First-principles data

1. MoWFe6 (C2/m), 2 + 2 superlattice: r²SCAN (remark: doubtful) mean interatomic distance between molybdenum and its 14 nearest neighbouring atoms 2.716 Å, mean interatomic distance between tungsten and its 14 nearest neighbouring atoms 2.716 Å
2. V4MoWMnFe (Pm), 2 + 2 superlattice: GGA-PBEsol mean interatomic distance between molybdenum and its 14 nearest neighbouring atoms 2.751 Å, mean interatomic distance between tungsten and its 14 nearest neighbouring atoms 2.759 Å